Computed values

r2SCAN meta-GGA predicts that Y4SiAs2S (P2/m) has an optical dielectric constant (real part, 633 nm) of 6.6 and an imaginary part of the dielectric function at 633 nm of 9.3.